{"compound": "low-density amorphous InGaZnO₄ (5.53 g/cm³)", "system": "Zn atom (bonded to 4 O; 3.35 Å from the defect) at an O vacancy (charge 0; the missing O was bonded to 3 In and 1 Ga; nearest metals In at 2.2 Å, Ga at 2.2 Å, In at 2.4 Å, In at 2.8 Å and In at 3.0 Å)", "method": "HSE06 on r²SCAN geometries", "remark": "such values missed their lab check; a learned potential made the glass", "⁶⁷Zn quadrupole coupling constant (C_Q) [MHz]": 22.5}
{"compound": "dehydrated amorphous SiO₂ with strained, exposed Si sites and 1.4 free OH/nm²", "system": "C atom (bonded to H, 2 C and Hf; one of 5 alike) of intact adsorbed HfCp(NMe2)3, adsorbate coverage of 0.69 per nm²", "method": "r²SCAN+rVV10", "remark": "one small patch, and a learned potential made the glass; the surface is metastable, as it has a lower form; partly dissociated, with a bond stretched by over 18%", "d_C-H [Å]": 1.08, "minimum C–C bond length [Å]": 1.41, "longest C–C bond length [Å]": 1.42, "d_C-Hf [Å]": 2.57, "height relative to the topmost heavy atom of the surface before adsorption [Å]": 2.8}
{"compound": "β-Si₃N₄", "system": "Mg interstitial", "method": "DD-RSH-CAM", "remark": "a lower state may be missing; this method missed its lab check on levels", "PL FWHM (300 K, hole capture, initial charge +1) [eV]": 0.63}
{"compound": "amorphous HfO₂ with 6.7 OH per 100 Å² of surface", "system": "reaction Zr(NMe2)4 → ZrC8H24N4(H)* (in which the surface's O-H bond parts, with what it took from the surface in brackets; Zr(NMe2)4 = tetrakis(dimethylamido)zirconium), at a gas pressure of 10 Pa, in a 1.19 nm² simulation cell", "method": "transition-state theory on r²SCAN+rVV10", "remark": "this method missed its lab check on sticking probabilities; from a constrained structure, not a true saddle; one patch of a glass that a learned potential made; with estimated vibrations", "log10(k_rev/s⁻¹) at 250 °C": 7.0, "base-10 logarithm of the per-site forward rate in s⁻¹ at 250 °C, assuming no reverse reaction": 4.1}
{"compound": "CH2OH adsorbed on Ru(0001) precovered with 1.3 (EtCp) per nm²", "system": "1.59 nm² cell", "method": "RPBE//rev-vdW-DF2", "remark": "the same calculation in rev-vdW-DF2 missed its lab check on clean surfaces; the clean surface's cell may differ in width", "change in adsorption energy relative to the clean surface (positive = weaker binding) [eV]": 0.20}
{"compound": "diamond cubic Si", "system": "Mn interstitial, most favourable atomic arrangement for each defect charge", "method": "HSE06", "ΔEf (q = 0) at a hydrostatic volume change ΔV/V0 = -1.5% [meV]": 33, "ΔEf (q = 0) at a hydrostatic volume change ΔV/V0 = +1.5% [meV]": -32, "change in defect formation energy at -2% biaxial strain in the (001) plane, most favorable orientation, charge state 0 [meV]": 3, "change in defect formation energy at -1% strain under uniaxial stress along [110] for charge state 0, most favorable orientation [meV]": 2, "change in defect formation energy at +1% strain under uniaxial stress along [110] for charge state 0, most favorable orientation [meV]": -31}
{"compound": "gas-phase reaction Ge(SiMe3)Cl3 → GeCl3 + SiMe3", "method": "ωB97M(2)//PBE0-D3(BJ)", "enthalpy of bond dissociation at 298 K [kJ/mol]": 337.4}